Simulation summary

MoO2Cl2* → MoOCl2* + O* on Mo(321) precovered with 16.2 B/nm², 1.11 nm² of surface per periodic cell by harmonic transition-state theory on optB88-vdW//rev-vdW-DF2 (remark: the same calculation in rev-vdW-DF2 missed its lab check on clean surfaces' barriers; the search may have missed a lower arrangement of the layer; may be too fast, as any rise to the separated fragments isn't counted) => log10 of the reactive sticking coefficient at 300 °C 0.0
reaction Hacac* → acac* + H* on Al/Cu-terminated θ-CuAl2(101), Hacac: acetylacetone (enol), acac: acetylacetonate by harmonic transition-state theory on optB88-vdW//rev-vdW-DF2 (remark: the same calculation in rev-vdW-DF2 missed its lab check on barriers) => log₁₀ of the forward rate constant kf (s⁻¹) at 200 °C 10.5, log₁₀ of the forward rate constant kf (s⁻¹) at 300 °C 11.1, log₁₀ of the forward rate constant kf (s⁻¹) at 400 °C 11.6, log10 of the reverse rate constant in s⁻¹ at 300 °C, per site at unit coverages 1.0, log10 of the reactive sticking coefficient at 300 °C 0.0
hydroxylated α-Al2O3(0001) surface with 5.1 terminal and 5.1 bridging OH groups per nm², Br atom (bonded to Al of the surface; accepting an H bond from O) of reacted HBr (split into Br (on Al) and H (on O)), θ = 0.73 nm⁻² by PBEsol ΔSCF on r2SCAN+rVV10 geometries (remark: its lab check passed, but had no case like this; other products may be lower) => Br 3d5/2 core-level binding energy (CLBE, from the surface's pre-adsorption vacuum level, aligned to one measured peak) 74.66 eV
hafnium zirconate (Pc, No. 7), (N(O)–Ga(Hf)) defect complex, polar orthorhombic phase, Hf and Zr in alternate (001) planes, charge +3, spin 1/2, on the O site with 1 Hf and 2 Zr at a mean 2.11 Å, about C1 symmetry, nucleus: Hf with 7 O at 2.09 to 2.27 Å, 2.98 Å from the atom with the most spin by DD-PBE0 on HSE06 geometries => Voronoi spin population of the atom 0.006 electrons